DFT results

formula, system, theory, remark, adsorbate-induced vacuum level shift relative to the adsorbate-free surface [eV]
amorphous InGaZnO4 with 6.9 OH groups/nm², "adsorbed product of the step O-AlMeCl* + H2O → O-AlCl(OH)* + CH4 (earlier: AlMe2Cl monomer binds at O-H and loses Me as CH4), at a coverage of 0.86/nm²", r2SCAN on r2SCAN+rVV10 geometries, "one small patch, and a learned potential made the glass; the surface is metastable, as it has a lower form; the product may have lower forms", 0.49
α-cristobalite SiO2(101) with 4.9 single silanols per nm², "intact adsorbed acetone, coverage 0.61 per nm²", r2SCAN on r2SCAN+rVV10 geometries, -, -0.57
pristine (0001) facet of α-phase Al2O3, "intact adsorbed acetic acid, at a coverage of 0.73/nm²", r2SCAN on r2SCAN+rVV10 geometries, "at best metastable, as a reacted form is lower", -0.75
bare monoclinic-phase HfO2 (-111) substrate, "intact adsorbed N2H4, at a coverage of 0.76/nm²", r2SCAN on r2SCAN+rVV10 geometries, -, -0.97
"AlN(0001), with NH2 on three in four of the top Al atoms and NH3 on the rest", "intact adsorbed AlMe3, coverage 1.00 per nm²", r2SCAN on r2SCAN+rVV10 geometries, the slab has an unscreened polarization field, 1.15
hydrogen-passivated Si0.5Ge0.5(100)-2×1 surface (one H on each dimer atom), "reacted MoO2Cl2 (split into Cl2HMoO (with H from the slab, on Ge) and O (on Si)), at a coverage of 0.82/nm²", r2SCAN on r2SCAN+rVV10 geometries, one random arrangement of the alloy; other products may be lower, 0.22
bare (100)-oriented silicon surface with asymmetric dimers in a primitive (2×2) pattern, "intact adsorbed SiH3(NEt2), at a coverage of 0.85/nm²", r2SCAN on r2SCAN+rVV10 geometries, "at best metastable, as a reacted form is lower", -1.21
hydroxylated (001) surface of anatase TiO2 with 4.7 terminal OH groups per nm², "adsorbed product of the step O-Ti(NMe2)3* + H2O → O-Ti(NMe2)2(OH)* + HNMe2 (earlier: Ti(NMe2)4 binds at O-H and loses NMe2 as HNMe2), at a coverage of 0.78/nm²", r2SCAN on r2SCAN+rVV10 geometries, the real surface's full reconstruction is left out; the product may have lower forms, -0.73
bare (100) face of MgO, "intact adsorbed HfCl4, at a coverage of 0.71/nm²", r2SCAN on r2SCAN+rVV10 geometries, a bond of the surface opens, 0.91
bare monoclinic-phase ZrO2 (-111) substrate, "intact adsorbed HCOOH, at a coverage of 0.75/nm²", r2SCAN on r2SCAN+rVV10 geometries, "at best metastable, as a reacted form is lower", -0.11
"Si3N4(0001) (β phase, NH2: 6.0 nm⁻², NH: 6.0 nm⁻²)", "intact adsorbed ClF3, at a coverage of 0.67/nm²", r2SCAN on r2SCAN+rVV10 geometries, "at best metastable, as a reacted form is lower", 1.22
"hydroxylated wurtzite ZnO(0001), with 5.6 bridging OH per nm²", "reacted acetic acid (split into C2H3O2 (on Zn) and H (on O)), coverage 0.92 per nm²", r2SCAN on r2SCAN+rVV10 geometries, the slab has an unscreened polarization field; other products may be lower, 0.62